DFT (r2SCAN) gives ZrTi$_4$N$_5$ in Immm a DOS within ~0.2 eV of E$_F$ of 0.422 states/eV per atom.
hybrid DFT (HSE06) gives the In$_2$Ga$_2$AlP$_5$(010) surface in Imm2 (6.0 Å film) a calculated direct band gap of 1.331 eV.
rSCAN gives a neutral S-on-Se antisite in a sheet of WSSe (36-atom cell, from the pure elements) (remark: doubtful: it includes the strain energy of another functional's geometry) a defect formation enthalpy ΔH$_f$ of -0.57 eV.
PBE+D3(BJ) gives S-site Cl (site 6 of 6) in WMo$_3$S$_8$ in Cm (12.5% Cl) an a-axis lattice constant of 10.88 Å, a lattice parameter b of 6.306 Å, a c of 6.320 Å, a mean dopant–neighbour distance over the 3 closest atoms of 2.508 Å and a lattice volume change on a per-atom basis of 0.682 %.